DFT results

r²SCAN run on V9Mo in #12 finished: formation energy relative to the convex hull = 6 meV/atom, total DOS at the Fermi energy = 1.11 per eV per atom, γ_band = 26.1 mJ/(mol K²)
r²SCAN run on Pd5InSe in #123, neutral vacancy on the indium sublattice (VIn), In-rich (remark: ends as Pd on In's site, 4.9 Å from a vacancy of Pd) finished: ΔEf = 2.63 eV
r²SCAN run on La2Ir in #136 finished: Ir quadrupolar coupling magnitude = 347 MHz, maximum iridium nuclear quadrupole resonance (NQR) frequency = 189 MHz
r2SCAN+rVV10 with HSE06 band edges run on cubic PbS(100) with a rhombohedral CaSnF6(11-20) overlayer (remark: this method missed its lab check) finished: band offset CBM(CaSnF6) − CBM(PbS) = 0.44 eV
r2SCAN with HSE06 band edges run on CaCu2O4 in #88, copper self-interstitial (Cu_i), in equilibrium with the phases into which the crystal would decompose finished: defect formation energy at the valence band maximum (q = +3) = -0.44 eV, defect formation energy at the valence band maximum (q = +2) = -0.38 eV
r2SCAN+rVV10 run on AuSn2Bi in #160, 197Au Mössbauer spectroscopy finished: quadrupole splitting ΔEQ of Au = 0.75 mm/s, electric field gradient Vzz at Au = 7.09 ×10²¹ V/m², electric field gradient asymmetry η at the gold nucleus = 0.00
r2SCAN+rVV10 run on Na3NpSb2Te6 in #12 finished: mean net atomic charge of Na from Bader analysis = 0.85 e, mean net atomic charge of Np from Bader analysis = 1.66 e, mean net atomic charge of Sb from Bader analysis = 0.73 e, mean net atomic charge of Te from Bader analysis = -0.95 e
r2SCAN with HSE06 band edges run on lithium ditungstate (Li2W2O7) in #2, niobium atom occupying a tungsten lattice site (NbW), site 2i at 0.19 0.95 0.84, in the growth that favours it most finished: formation energy for EF in the middle of the band gap = 0.93 eV
r²SCAN run on Y5RuIr2 in #55 finished: electric field gradient Vzz at Ir = -7.11 ×10²¹ V/m², electric field gradient asymmetry η at the iridium nucleus = 0.23
HSE06+SOC run on Ba2ZnSbP in #11, positive charge carriers (holes) finished: Seebeck coefficient at 600 K and a carrier concentration of 1e+21 cm⁻³ = 4 μV/K
r²SCAN run on BiAuO2 in #11 finished: electric field gradient Vzz at Au = -35.9 ×10²¹ V/m², electric field gradient asymmetry η at the gold nucleus = 0.05
r2SCAN+rVV10 run on C12H8Br2N2O2Os in #7 finished: electric field gradient Vzz at Os = 39.2 ×10²¹ V/m², electric field gradient asymmetry η at the osmium nucleus = 0.04, Os quadrupolar coupling magnitude = 815 MHz, maximum osmium nuclear quadrupole resonance (NQR) frequency = 407 MHz